RuAl in Pm-3m, Ta on Ru's site, rich limits set by the pure elements or spontaneous vacancies, ignoring other compounds
functional: r2SCAN
remark: not checked against measurements
solution energy of Ta under Ru-rich conditions, relative to bulk Ta: 0.52 eV
solution energy of Ta under Al-rich conditions, relative to bulk Ta: -0.90 eV

otherwise H-covered Si(001)-2×1, reaction PH2C(CH3)3(g) → PHC(CH3)3* + H* (dissociative adsorption) at neighbouring atoms of two dimers in one row (bare Si and bare Si), 2.36 nm² cell
functional: transition-state theory on r2SCAN+rVV10
remark: this method missed its lab check on barriers
log₁₀ of the first-order rate constant for reaction from the adsorbed state, in s⁻¹, at 400 °C: 12.1
log₁₀ of the first-order rate constant for reaction from the adsorbed state, in s⁻¹, at 600 °C: 12.3
log₁₀ of the first-order rate constant for reaction from the adsorbed state, in s⁻¹, at 800 °C: 12.4
log₁₀ of the first-order rate constant for reaction from the adsorbed state, in s⁻¹, at 1000 °C: 12.5